First-principles data

## PdAuSnBi (11-20) [No. 156], 8.6 Å thick
DFT-HSE06 results
remark: doubtful: it includes the strain energy of another functional's geometry
surface energy: 0.70 J/m2

## Cd4Hg3S6Se [No. 160], neutral missing Cd atom (site 2 of 4), supercell size: 42 atoms
PBE0 results
remark: doubtful: a hybrid seldom loses a moment, so this one has probably kept a false state from its start
calculated widest gap near the Fermi level: 0.831 eV
calculated gap between filled and empty levels: 0.000 eV
net spin moment of the cell: 0.000 μB
largest spin moment on one atom: 0.120 μB

## Ba3Ge4 [Immm], (100) surface, 6.4 Å film
DFT-r2SCAN results
density of states within about 0.2 eV of the Fermi level: 0.536 states/eV per atom

## ScHf2Zn9, (100) slab, ca. 8 Å thick, in the ordered crystal's own setting, outermost Zn sites occupied by Hg
HISS results
work function: 4.43 eV

## germanium diselenide (GeSe2) [No. 122], Zn substitutional on Ge, 1 out of 10
DFT-PBEsol results
remark: doubtful
substitution energy: 1.04 eV

## LaPd2Au [No. 51]
DFT-r2SCAN results
volume: 20.6 Å³/atom

## YZrHCl [No. 160]
PET-MAD-S 1.6 (machine-learned potential) results
lowest optical phonon at the zone centre (negative if imaginary): 86.48 cm⁻¹

## MoMnFeAl [F-43m]
rev-vdW-DF2 results
calculated band gap: 0.00 eV

## molybdenum diphosphide (MoP2) [No. 36], Pd substitutional on Mo, 1 out of 12
r2SCAN+rVV10 results
substitution energy: 2.33 eV

## Au3Ag [No. 139], Li substitutional on Au (site 1 of 2), 1 out of 24
PET-MAD-S 1.6 (machine-learned potential) results
substitution energy: -1.21 eV

## Ta2Co [No. 140], Si substitutional on Co, 1 out of 8
r2SCAN+rVV10 results
substitution energy: -1.26 eV

## Ag4Zn2Ga5 [No. 12]
PET-OMAD-S (machine-learned potential) results
energy of formation: -0.03 eV/atom

## Ti10Ga6N [No. 162], Bi substitutional on Ti (site 2 of 3), 1 out of 20
DFT-r2SCAN results
lattice constant a: 7.634 Å
lattice constant c: 5.270 Å
mean distance from the doped site to its 8 nearest neighbours: 2.777 Å
change in volume per atom: 2.096 %

## HfTiW14 [Cmmm], neutral W vacancy (site 5 of 6), 32-atom cell, from the pure elements
DFT-r2SCAN results
defect formation energy: 4.82 eV

## ordered Sn0.125Ge0.75Si0.125 [No. 8], Sb substitutional on Ge (site 4 of 12), 1 out of 36
r2SCAN+SOC results
density of states within about 0.4 eV of the Fermi level: 0.130 states/eV per atom

## In2Ga2Al2N3AsP2 [No. 1]
DFT-r2SCAN results
energy of formation: -0.39 eV/atom

## HfZr3Al2C2 [No. 156], neutral interstitial C, supercell size: 32 atoms
optB88-vdW results
density of states within about 0.4 eV of the Fermi level: 0.417 states/eV per atom

## HgTl2SnI4 [No. 12], neutral He interstitial defect, supercell size: 24 atoms
DFT-PBEsol results
calculated widest gap near the Fermi level: 1.191 eV
calculated gap between filled and empty levels: 1.191 eV

## CuIn6Sb2 (10-10) [No. 189], 20.4 Å thick
DFT (LDA) results
remark: doubtful: it includes the strain energy of another functional's geometry
surface energy: 0.44 J/m2

## Nb4Ru5Zn [No. 123]
DFT-PBEsol results
volume: 15.0 Å³/atom

## Ba2Au3 [Cmcm]
PET-OMAD-S (machine-learned potential) results
energy of formation: -0.64 eV/atom

## TbRh3B [No. 221], neutral missing Rh atom, supercell size: 35 atoms
DFT-PBEsol results
mean outward shift of the defect site's first shell of neighbours: -0.362 Å
largest shift of a host atom: 0.362 Å

## TaCuGaAl [No. 47], neutral missing Ta atom, supercell size: 32 atoms
DFT-r2SCAN results
density of states within about 0.4 eV of the Fermi level: 0.268 states/eV per atom

## B7P2As3Sb2 [No. 160], Ge substitutional on P (site 1 of 2), 1 out of 6
DFT-HSE06 results
calculated widest gap near the Fermi level: 1.063 eV
calculated gap between filled and empty levels: 0.000 eV

## yttrium(III) selenide (Y2Se3) [No. 70], (001)-oriented surface, 6.0 Å thick
HISS results
ionization energy: 5.84 eV

## Hf2V2C3 [C2/m], (001) surface, 5.0 Å film
DFT-PBEsol results
work function: 3.99 eV

## Zr6SnBi2 [No. 157]
DFT-r2SCAN results
lattice constant a: 7.764 Å
lattice constant c: 4.088 Å

## Sr2Ag5Al3 [No. 21], Cd substitutional on Ag (site 4 of 4), 1 out of 15
DFT-r2SCAN results
substitution energy: -0.05 eV

## Zr2Ta2WC5 (100) [No. 12], 4.6 Å thick
DFT-HSE06 results
calculated band gap: 0.00 eV

## Y3RhGe3 [No. 2]
DFT-PBEsol results
density of states within about 0.4 eV of the Fermi level: 0.564 states/eV per atom

## L12 Pt3Al, Pd substitutional on Al, 1 out of 8
r2SCAN+SOC results
density of states within about 0.4 eV of the Fermi level: 0.716 states/eV per atom

## Ca3Al2Si2 [Immm], (010) surface, 11.1 Å film
r2SCAN+rVV10 results
work function: 3.54 eV